Relaxed structures from a DFT study of an In vacancy near the interface of Al2O3 on cation-terminated In0.5Ga0.5As(001)

They can include metastable forms and reference structures, such as a clean host or a free molecule. Learned potentials proposed many of the starting structures, and made any amorphous part.

A periodic cell (Al58As48Ga28H2In27O98, charge +1), relaxed in HSE06:
261
Lattice="11.849 0 0 0 11.7451 0 0.4268 0.5867 31.418" pbc="T T T"
Ga 9.187 3.153 0.119
O 7.95 10.631 0.102
In 11.42 6.701 0.239
In 6.216 0.078 0.473
Ga 2.99 9.203 0.836
Ga 9.1 9.38 0.807
Ga 2.031 4.223 0.885
As 4.453 4.779 1.436
As 7.706 1.861 1.657
As 10.433 4.759 1.738
As 7.715 7.472 1.738
As 1.609 7.484 1.78
As 10.686 10.905 1.926
As 4.536 10.598 2.01
H 2.083 0.98 2.289
As 0.493 3.419 2.674
In 5.945 3.277 3.076
Ga 3.197 6.131 3.189
Ga 3.027 0.271 3.344
Ga 9.143 0.549 3.291
Ga 8.974 6.074 3.338
In 6.136 8.954 3.269
In 0.187 9.126 3.316
As 1.657 4.647 4.5
As 4.461 1.767 4.645
As 10.485 2.066 4.641
As 7.746 10.598 4.572
As 7.546 4.619 4.698
As 4.432 7.62 4.715
As 10.349 7.642 4.675
As 1.719 10.561 4.825
In 6.067 0.242 6.083
In 11.849 0.376 6.102
Ga 3.019 3.156 6.093
In 11.904 6.097 6.103
Ga 8.992 9.125 6.147
Ga 8.956 3.154 6.18
In 6.017 6.128 6.182
Ga 3.062 9.073 6.225
As 1.67 1.738 7.602
As 7.58 1.711 7.638
As 4.366 4.653 7.57
As 10.313 4.671 7.613
As 1.672 7.554 7.59
As 7.613 7.644 7.599
As 4.466 10.556 7.608
As 10.354 10.573 7.605
Ga 3.062 0.275 9.062
Ga 8.974 0.257 9.096
In 5.978 3.203 9.075
In 11.931 3.214 9.087
Ga 3.043 6.117 9.074
Ga 8.986 6.171 9.07
In 6.019 9.082 9.111
In 11.926 9.063 9.057
As 7.602 4.699 10.515
As 4.425 7.566 10.54
As 1.669 10.546 10.509
As 4.406 1.738 10.553
As 10.35 1.724 10.556
As 1.661 4.701 10.552
As 10.354 7.598 10.56
As 7.617 10.54 10.571
Ga 3.013 9.041 11.95
In 6.049 0.308 12.022
In 11.943 0.25 12.046
Ga 3.028 3.225 11.989
Ga 8.983 3.235 11.987
Ga 8.969 9.045 12.024
In 6.046 6.144 12.059
In 11.943 6.152 12.078
As 4.401 10.508 13.346
As 1.652 1.812 13.472
As 7.629 1.818 13.478
As 10.36 4.646 13.525
As 4.419 4.655 13.471
As 1.671 7.653 13.537
As 10.327 10.492 13.484
As 7.651 7.589 13.561
Ga 3.078 12.017 14.749
Ga 8.998 0.298 14.88
Ga 3.063 6.126 14.922
In 5.994 9.145 14.885
In 5.973 3.201 14.999
In 11.932 3.224 15.086
Ga 9.023 6.07 15.054
In 11.82 9.008 15.055
As 1.611 10.709 16.217
As 4.516 1.475 16.328
As 7.47 10.764 16.301
As 4.51 7.569 16.368
As 10.374 1.598 16.483
As 7.644 4.551 16.516
As 1.776 4.707 16.473
As 10.401 7.441 16.662
Ga 2.911 9.057 17.411
Ga 8.773 9.108 17.492
Ga 3.088 2.914 17.631
In 6.423 6.45 17.791
In 0.426 0.51 18.01
Ga 8.872 2.823 18
O 1.546 8.001 18.159
In 6.103 0.392 18.275
In 0.516 6.192 18.289
O 7.391 8.163 18.381
O 1.636 2.132 18.582
O 7.854 1.498 18.931
O 4.353 3.335 18.95
H 9.639 3.716 19.017
O 2.849 10.016 19.091
O 8.782 10.152 19.118
O 3.407 6.026 19.521
O 4.375 0.704 19.606
Al 1.39 8.979 19.596
Al 7.249 9.296 19.748
O 5.763 10.259 19.669
O 0.757 4.636 19.757
Al 4.609 4.839 19.792
O 6.096 5.834 19.785
O 11.547 9.35 19.848
O 11.671 11.777 19.933
Al 1.191 2.97 20.067
Al 10.225 10.64 20.123
Al 4.077 10.79 20.143
O 11.836 6.971 20.469
Al 4.41 2.251 20.579
Al 8.047 1.481 20.751
O 11.51 2.507 20.816
O 6.31 2.213 20.912
Al 3.145 6.816 21.003
O 2.319 8.324 20.953
O 9.609 0.493 21.118
O 2.637 2.941 21.09
Al 0.506 5.524 21.241
O 7.238 8.21 21.187
Al 11.054 8.348 21.336
O 4.792 4.032 21.381
Al 6.243 6.713 21.351
O 9.637 9.542 21.411
O 8.609 3.102 21.497
Al 11.464 0.847 21.616
O 3.239 10.629 21.802
Al 10.339 3.291 21.927
Al 6.754 3.693 21.911
O 7.386 11.945 21.936
O 2.168 5.668 21.997
O 4.6 6.93 21.994
O 4.343 1.212 22.184
O 11.006 4.913 22.224
O 1.29 0.929 22.389
Al 3.12 4.089 22.433
O 6.977 5.441 22.353
O 9.941 7.396 22.472
Al 8.537 8.554 22.485
O 0.391 9.053 22.517
Al 2.208 9.255 22.466
Al 6.026 1.107 22.613
Al 9.021 11.499 22.801
Al 2.915 12.113 22.823
O 10.908 11.451 23.026
O 11.052 2.331 23.243
O 6.571 2.707 23.366
Al 10.333 6.03 23.481
O 1.659 3.755 23.609
O 2.927 8.1 23.635
O 4.201 4.757 23.707
O 8.583 9.966 23.656
Al 1.079 2.076 23.775
Al 3.857 6.564 23.795
O 7.631 7.691 23.827
Al 11.854 10.226 23.796
O 8.882 1.167 23.96
Al 7.333 5.985 24.034
O 1.835 10.331 24.061
O 8.999 5.184 24.24
O 6.207 0.478 24.395
O 2.835 1.283 24.374
O 11.802 6.356 24.441
Al 7.378 1.783 24.601
Al 1.249 5.117 24.725
O 5.302 6.801 24.77
Al 10.359 1.693 24.882
Al 8.201 8.945 25.079
Al 2.437 8.981 25.089
O 12.135 1.502 25.235
O 11.062 9.549 25.211
Al 5.07 4.69 25.264
O 6.84 4.797 25.251
O 2.69 5.942 25.277
O 6.377 9.559 25.403
O 9.507 7.573 25.547
Al 8.573 4.151 25.707
Al 11.441 7.77 25.691
O 10.27 3.363 25.777
Al 3.722 1.487 25.896
Al 5.422 8.17 25.901
Al 6.107 11.243 25.869
O 4.646 3.054 26.013
O 7.87 2.526 26.076
O 1.283 8.316 26.21
O 3.757 8.778 26.218
O 9.805 0.513 26.274
O 1.092 4.311 26.307
Al 10.322 10.507 26.648
O 4.62 11.853 26.576
O 8.622 9.717 26.669
Al 0.783 1.062 26.825
Al 2.651 5.111 27.043
O 4.567 5.357 26.959
O 11.176 6.58 27.048
Al 9.414 6.663 27.044
O 12.153 11.179 26.991
Al 11.466 3.677 27.054
O 6.6 7.487 27.089
O 2.429 1.507 27.159
O 6.979 12.073 27.225
Al 8.501 1.274 27.343
O 8.77 5.049 27.253
Al 2.632 8.098 27.585
Al 4.887 3.678 27.775
O 11.638 2.102 27.881
O 1.945 6.464 27.998
Al 7.662 8.852 28.01
Al 5.648 6.34 28.137
O 10.852 9.47 28.156
O 3.118 3.814 28.275
O 8.891 7.484 28.448
O 4.201 7.574 28.399
O 6.103 9.728 28.444
Al 5.447 12.145 28.37
O 8.928 2.673 28.533
O 6.337 4.614 28.497
Al 12.13 6.213 28.454
Al 0.395 10.427 28.542
O 4.942 2.133 28.57
O 11.758 4.499 28.648
Al 8.096 4.227 28.721
O 1.98 9.543 28.684
Al 3.111 1.955 28.793
O 9.244 12.066 28.808
O 3.733 11.923 29.145
Al 10.519 1.496 29.162
Al 10.025 8.512 29.413
Al 5.225 8.581 29.408
O 8.47 9.512 29.504
O 11.77 11.8 29.611
O 11.412 7.195 29.665
Al 3.046 10.491 29.746
O 6.21 7.13 29.75
Al 8.088 11.165 29.761
O 6.541 12.038 29.855
Al 0.681 3.553 29.961
O 1.821 2.167 30.114
O 8.439 4.767 30.435
O 10.958 2.687 30.564
O 4.195 9.394 30.554
O 1.367 4.878 30.873
O 10.56 8.935 31.113
O 2.213 10.86 31.258
In 0.821 0.645 31.369
In 7.074 6.276 31.396

A periodic cell (Al58As48Ga28H2In27O98, net moment 1 μB), relaxed in HSE06:
261
Lattice="11.849 0 0 0 11.7451 0 0.4268 0.5867 31.418" pbc="T T T"
In 0.484 0.074 0.015
Ga 9.061 3.119 0.096
O 0.62 4.069 0.051
In 6.471 5.599 0.052
O 7.846 10.565 0.135
In 11.316 6.557 0.289
In 6.13 0.034 0.488
Ga 2.888 9.117 0.819
Ga 8.963 9.264 0.85
H 2.808 2.112 1.078
As 4.411 4.546 1.388
As 7.655 1.785 1.668
As 10.145 4.696 1.749
As 1.546 7.392 1.778
As 7.55 7.45 1.752
As 1.66 1.521 1.87
Ga 0.536 3.702 1.888
As 10.58 10.761 1.859
As 4.397 10.586 1.998
In 5.973 3.311 3.048
Ga 3.228 5.988 3.067
Ga 9.032 0.337 3.183
Ga 8.853 6.107 3.343
In 6.015 8.941 3.266
In 0.112 9.062 3.259
Ga 3.049 0.26 3.492
As 1.623 4.512 4.268
As 7.647 10.523 4.612
As 4.526 1.784 4.68
As 7.516 4.614 4.744
As 4.351 7.548 4.677
As 10.329 7.583 4.682
As 10.269 1.756 4.775
As 1.679 10.471 4.807
In 0.167 6.013 5.925
Ga 2.987 3.205 5.967
In 6.056 0.223 6.123
Ga 8.97 9.069 6.126
In 0.097 0.282 6.175
Ga 8.938 3.246 6.211
In 5.956 6.13 6.173
Ga 3.055 9.004 6.207
As 7.602 1.705 7.638
As 1.704 1.772 7.581
As 4.326 4.633 7.558
As 10.393 4.695 7.572
As 1.639 7.507 7.565
As 7.588 7.614 7.601
As 4.436 10.52 7.608
As 10.315 10.541 7.605
Ga 3.055 0.266 9.042
In 5.961 3.204 9.044
Ga 8.997 6.15 9.032
In 11.918 9.025 9.03
Ga 8.974 0.25 9.103
In 11.93 3.195 9.072
Ga 3.022 6.099 9.056
In 6.004 9.061 9.105
As 4.405 1.724 10.54
As 7.606 4.682 10.491
As 4.407 7.547 10.536
As 1.653 10.529 10.487
As 10.354 1.713 10.558
As 1.652 4.682 10.553
As 10.342 7.579 10.551
As 7.605 10.525 10.566
Ga 3.001 9.03 11.935
In 11.943 0.23 12.038
In 6.04 0.297 12.014
Ga 3.027 3.212 11.98
Ga 8.975 3.223 11.976
In 6.045 6.127 12.037
Ga 8.961 9.03 12.012
In 11.935 6.137 12.069
As 4.389 10.497 13.34
As 1.649 1.798 13.466
As 7.62 1.807 13.474
As 4.418 4.643 13.466
As 10.347 4.637 13.521
As 1.661 7.643 13.532
As 10.318 10.479 13.478
As 7.641 7.574 13.552
Ga 3.071 12.006 14.748
Ga 8.987 0.283 14.873
Ga 3.055 6.114 14.915
In 5.984 9.132 14.874
In 5.966 3.19 14.997
In 11.925 3.213 15.076
Ga 9.013 6.061 15.051
In 11.809 8.996 15.051
As 1.599 10.7 16.215
As 4.504 1.468 16.332
As 7.455 10.754 16.295
As 4.501 7.559 16.365
As 10.362 1.589 16.476
As 7.633 4.543 16.518
As 1.764 4.699 16.471
As 10.389 7.433 16.662
Ga 2.902 9.048 17.408
Ga 8.759 9.1 17.49
Ga 3.073 2.907 17.637
In 6.41 6.441 17.797
In 0.412 0.505 18.005
Ga 8.862 2.813 18
O 1.533 7.996 18.156
In 6.091 0.386 18.278
In 0.507 6.184 18.296
O 7.38 8.155 18.384
O 1.621 2.126 18.588
O 7.842 1.491 18.931
O 4.338 3.331 18.954
H 9.635 3.702 19.015
O 2.844 10.008 19.087
O 8.769 10.15 19.11
O 3.386 6.018 19.521
O 4.363 0.7 19.606
Al 1.381 8.977 19.593
O 5.755 10.255 19.67
O 0.737 4.624 19.76
Al 4.59 4.833 19.801
O 6.079 5.827 19.788
Al 7.241 9.289 19.753
O 11.54 9.348 19.849
O 11.654 11.775 19.925
Al 1.175 2.96 20.078
Al 10.21 10.634 20.124
Al 4.066 10.786 20.145
O 11.817 6.961 20.461
Al 4.401 2.245 20.588
Al 8.032 1.478 20.756
O 11.494 2.501 20.831
O 6.298 2.213 20.91
O 2.3 8.317 20.95
Al 3.123 6.806 21.006
O 9.593 0.485 21.113
O 2.622 2.933 21.097
Al 0.482 5.515 21.244
O 7.221 8.203 21.19
Al 11.041 8.339 21.335
O 4.775 4.024 21.387
Al 6.225 6.706 21.357
O 9.617 9.521 21.394
O 8.597 3.095 21.503
Al 11.452 0.836 21.615
O 3.218 10.624 21.794
Al 6.741 3.687 21.92
O 7.374 11.943 21.941
Al 10.324 3.283 21.95
O 2.144 5.656 21.992
O 4.581 6.921 21.987
O 4.334 1.195 22.184
O 10.986 4.91 22.23
O 1.273 0.926 22.389
Al 3.095 4.083 22.445
O 6.961 5.438 22.359
O 9.931 7.389 22.471
Al 8.528 8.547 22.488
O 0.373 9.043 22.521
Al 2.189 9.249 22.464
Al 6.012 1.094 22.631
Al 9.013 11.501 22.809
Al 2.896 12.106 22.826
O 10.899 11.432 23.001
O 11.035 2.335 23.268
O 6.559 2.695 23.368
Al 10.313 6.029 23.492
O 1.638 3.748 23.623
O 2.912 8.096 23.625
O 4.185 4.755 23.709
O 8.583 9.962 23.652
Al 1.056 2.065 23.788
Al 3.841 6.561 23.81
O 7.635 7.691 23.833
Al 11.838 10.221 23.803
O 8.883 1.16 23.966
Al 7.306 5.99 24.047
O 1.824 10.328 24.054
O 8.981 5.182 24.247
O 6.204 0.468 24.403
O 2.822 1.282 24.369
O 11.784 6.353 24.444
Al 7.376 1.775 24.605
Al 1.218 5.108 24.743
O 5.309 6.819 24.741
Al 10.34 1.707 24.929
Al 8.201 8.95 25.088
Al 2.425 8.973 25.083
O 12.115 1.464 25.238
O 6.826 4.789 25.249
O 11.054 9.557 25.226
Al 5.065 4.663 25.258
O 2.663 5.947 25.261
O 6.377 9.564 25.406
O 9.508 7.572 25.553
Al 8.572 4.152 25.725
Al 11.429 7.766 25.701
O 10.28 3.384 25.817
Al 3.705 1.483 25.897
Al 5.423 8.17 25.9
Al 6.101 11.243 25.891
O 4.643 3.041 25.998
O 7.878 2.526 26.06
O 1.271 8.309 26.202
O 3.751 8.772 26.201
O 9.78 0.512 26.299
O 1.069 4.326 26.335
O 4.602 11.85 26.576
O 8.622 9.716 26.675
Al 10.318 10.511 26.683
Al 0.755 1.065 26.844
O 4.558 5.374 26.915
Al 2.646 5.129 27.038
O 12.131 11.183 27.035
O 2.405 1.524 27.139
Al 11.465 3.689 27.134
O 11.163 6.552 27.052
Al 9.399 6.662 27.054
O 6.604 7.479 27.077
O 6.963 12.086 27.239
O 8.739 5.06 27.264
Al 8.488 1.294 27.384
Al 2.634 8.109 27.585
Al 4.871 3.691 27.759
O 11.574 2.083 27.879
O 1.943 6.479 27.998
Al 7.66 8.852 28.02
Al 5.635 6.346 28.131
O 3.127 3.85 28.241
O 10.851 9.467 28.196
O 4.202 7.577 28.384
O 6.093 9.708 28.437
Al 5.417 12.171 28.382
O 8.821 2.689 28.53
O 6.29 4.628 28.476
Al 12.131 6.224 28.456
O 8.888 7.487 28.454
O 4.909 2.147 28.555
Al 0.4 10.421 28.586
Al 8.03 4.234 28.728
O 11.837 4.505 28.75
O 1.996 9.542 28.653
Al 3.065 2.008 28.774
O 9.237 12.081 28.856
Al 10.576 1.425 29.227
O 3.706 11.939 29.152
Al 10.009 8.496 29.446
Al 5.227 8.566 29.419
O 8.466 9.528 29.492
O 11.442 7.2 29.678
Al 3.055 10.481 29.735
O 11.794 11.79 29.675
O 6.202 7.114 29.755
Al 8.062 11.169 29.788
O 6.507 12.04 29.857
O 1.76 2.225 29.993
Al 0.618 3.569 30.166
O 8.325 4.744 30.441
O 10.867 2.659 30.585
O 4.201 9.388 30.558
O 10.439 8.81 31.172
O 2.142 10.75 31.208

A periodic cell (Al58As48Ga28H2In27O98, net moment 1 μB), relaxed in HSE06:
261
Lattice="11.849 0 0 0 11.7451 0 0.4268 0.5867 31.418" pbc="T T T"
In 0.393 0.032 0.072
Ga 9.055 3.107 0.091
O 7.851 10.562 0.122
In 11.353 6.671 0.281
In 6.143 0.022 0.501
H 3.088 1.061 0.716
Ga 2.902 9.124 0.845
Ga 8.974 9.288 0.846
Ga 2.275 3.715 0.859
As 4.403 4.825 1.537
As 10.129 4.789 1.631
As 1.975 1.445 1.681
As 7.649 1.79 1.67
As 1.538 7.429 1.827
As 7.596 7.396 1.766
As 10.541 10.776 1.926
As 4.464 10.524 2.033
In 5.927 3.243 3.076
Ga 9.116 0.464 3.328
In 6.056 8.913 3.328
In 0.109 9.094 3.317
Ga 3.007 6.038 3.355
Ga 8.901 6.063 3.397
Ga 3.136 0.233 3.531
As 1.543 4.35 4.373
As 10.543 2.078 4.472
As 7.701 10.527 4.61
As 7.509 4.575 4.731
As 10.361 7.557 4.725
As 4.523 1.79 4.761
As 4.366 7.569 4.752
As 1.662 10.533 4.839
In 0.192 5.948 5.997
In 6.099 0.206 6.147
In 11.822 0.429 6.067
Ga 9.039 3.113 6.101
Ga 2.983 3.26 6.078
In 5.985 6.102 6.209
Ga 3.037 9.051 6.249
Ga 8.997 9.073 6.157
As 1.685 1.741 7.583
As 7.649 1.705 7.624
As 4.379 4.629 7.628
As 10.351 4.654 7.569
As 1.647 7.513 7.586
As 7.607 7.611 7.612
As 4.447 10.538 7.629
As 10.363 10.569 7.581
Ga 9.007 6.13 9.04
In 11.923 9.044 9.029
Ga 8.994 0.234 9.091
Ga 3.045 0.272 9.055
In 6.019 3.174 9.064
In 11.931 3.191 9.065
Ga 3.042 6.111 9.079
In 6.013 9.057 9.11
As 4.416 1.724 10.542
As 1.656 4.681 10.55
As 7.624 4.676 10.516
As 10.352 7.581 10.544
As 1.662 10.525 10.503
As 10.361 1.706 10.561
As 4.422 7.554 10.556
As 7.618 10.522 10.565
Ga 3.008 9.031 11.946
In 11.947 0.23 12.04
In 6.047 0.289 12.01
Ga 3.034 3.212 11.973
Ga 8.992 3.215 11.983
In 6.054 6.121 12.044
Ga 8.968 9.023 12.009
In 11.941 6.138 12.061
As 4.398 10.496 13.345
As 1.657 1.797 13.464
As 7.626 1.801 13.473
As 4.42 4.641 13.467
As 10.36 4.636 13.524
As 1.665 7.638 13.534
As 10.322 10.475 13.478
As 7.65 7.571 13.557
Ga 3.076 12.005 14.744
Ga 8.991 0.279 14.87
Ga 3.059 6.112 14.912
In 5.99 9.127 14.874
In 5.971 3.185 14.989
Ga 9.019 6.055 15.046
In 11.813 8.993 15.045
In 11.933 3.209 15.071
As 1.602 10.699 16.211
As 4.505 1.47 16.329
As 7.459 10.751 16.294
As 4.502 7.558 16.364
As 10.364 1.589 16.473
As 7.636 4.539 16.514
As 1.768 4.697 16.468
As 10.39 7.432 16.66
Ga 2.901 9.047 17.403
Ga 8.76 9.098 17.486
Ga 3.073 2.908 17.628
In 6.413 6.439 17.786
In 0.413 0.504 17.995
Ga 8.863 2.814 17.992
O 1.533 7.993 18.154
In 6.09 0.387 18.263
In 0.5 6.184 18.275
O 7.381 8.152 18.381
O 1.621 2.126 18.584
O 7.838 1.494 18.927
O 4.335 3.332 18.95
H 9.633 3.696 19.016
O 2.836 10.009 19.085
O 8.764 10.149 19.109
O 3.383 6.021 19.517
O 4.361 0.701 19.603
Al 1.374 8.977 19.586
Al 7.234 9.29 19.742
O 5.747 10.253 19.665
O 0.732 4.631 19.752
Al 4.587 4.837 19.791
O 6.076 5.831 19.782
O 11.533 9.35 19.843
O 11.65 11.777 19.92
Al 1.17 2.966 20.066
Al 10.205 10.637 20.114
Al 4.061 10.788 20.136
O 11.814 6.969 20.462
Al 4.395 2.249 20.576
Al 8.027 1.483 20.746
O 11.491 2.505 20.824
O 6.293 2.217 20.907
O 2.295 8.323 20.948
Al 3.119 6.812 20.998
O 9.589 0.492 21.108
O 2.616 2.938 21.09
Al 0.48 5.522 21.233
O 7.217 8.208 21.185
Al 6.219 6.713 21.347
Al 11.036 8.346 21.33
O 4.77 4.03 21.381
O 9.617 9.535 21.397
O 8.591 3.102 21.498
Al 11.447 0.838 21.6
O 3.214 10.63 21.792
Al 10.319 3.288 21.936
Al 6.735 3.695 21.91
O 7.369 11.95 21.935
O 2.141 5.663 21.989
O 4.575 6.928 21.983
O 4.328 1.208 22.178
O 10.982 4.915 22.221
O 1.266 0.931 22.381
Al 3.092 4.088 22.433
O 6.954 5.445 22.352
O 9.922 7.396 22.466
Al 8.521 8.556 22.48
O 0.367 9.051 22.517
Al 2.184 9.257 22.459
Al 6.008 1.106 22.616
Al 9.007 11.506 22.798
Al 2.892 12.117 22.812
O 10.892 11.445 23.003
O 11.028 2.345 23.261
O 6.553 2.706 23.363
Al 10.308 6.032 23.478
O 1.633 3.753 23.613
O 2.906 8.103 23.623
O 8.573 9.97 23.647
O 4.176 4.76 23.702
Al 1.047 2.072 23.774
Al 3.833 6.567 23.796
O 7.623 7.699 23.826
Al 11.831 10.229 23.796
O 8.873 1.166 23.961
Al 7.301 5.997 24.035
O 1.814 10.333 24.053
O 8.975 5.191 24.239
O 6.194 0.479 24.396
O 2.815 1.285 24.359
O 11.773 6.36 24.439
Al 7.367 1.782 24.597
Al 1.211 5.115 24.728
O 5.296 6.823 24.737
Al 10.334 1.709 24.909
Al 2.414 8.979 25.079
Al 8.19 8.956 25.078
O 12.109 1.477 25.229
Al 5.056 4.67 25.247
O 6.818 4.798 25.241
O 11.045 9.564 25.219
O 2.653 5.952 25.255
O 6.366 9.571 25.398
O 9.494 7.582 25.549
Al 8.559 4.157 25.709
Al 11.417 7.774 25.692
O 10.263 3.384 25.801
Al 3.703 1.483 25.881
Al 5.409 8.179 25.886
Al 6.096 11.251 25.881
O 4.636 3.044 25.99
O 7.862 2.532 26.058
O 1.26 8.318 26.201
O 3.739 8.778 26.201
O 9.775 0.52 26.291
O 1.059 4.327 26.319
O 4.598 11.853 26.57
O 8.608 9.724 26.667
Al 10.308 10.518 26.668
Al 0.752 1.072 26.831
O 4.544 5.373 26.907
Al 2.632 5.132 27.026
O 11.151 6.569 27.048
Al 9.388 6.67 27.046
O 12.124 11.193 27.029
O 2.403 1.521 27.125
Al 11.448 3.695 27.106
O 6.585 7.489 27.071
O 8.728 5.065 27.248
O 6.959 12.085 27.237
Al 8.482 1.296 27.372
Al 2.615 8.115 27.581
Al 4.857 3.685 27.747
O 11.581 2.096 27.875
O 1.93 6.479 27.99
Al 7.641 8.861 28.005
Al 5.614 6.349 28.111
O 3.115 3.849 28.237
O 10.836 9.48 28.179
O 4.181 7.577 28.384
O 6.072 9.718 28.431
Al 5.413 12.158 28.38
O 4.901 2.142 28.55
O 8.828 2.693 28.522
O 6.277 4.629 28.467
Al 12.118 6.236 28.453
O 8.872 7.489 28.451
Al 12.234 10.431 28.579
Al 8.019 4.231 28.701
O 11.794 4.517 28.714
O 1.975 9.547 28.666
Al 3.063 1.981 28.759
O 9.232 12.089 28.85
O 3.7 11.927 29.147
Al 10.569 1.437 29.213
Al 9.998 8.514 29.427
Al 5.202 8.577 29.409
O 8.447 9.531 29.479
O 6.18 7.119 29.738
O 11.436 7.224 29.671
O 11.78 11.797 29.674
Al 3.03 10.487 29.756
Al 8.056 11.174 29.777
O 6.5 12.04 29.861
O 1.77 2.205 29.984
Al 0.636 3.556 30.072
O 8.311 4.744 30.417
O 10.89 2.683 30.572
O 4.182 9.385 30.563
O 10.456 8.877 31.139
O 1.331 4.734 31.197
O 2.138 10.758 31.242
In 7.003 6.233 31.389
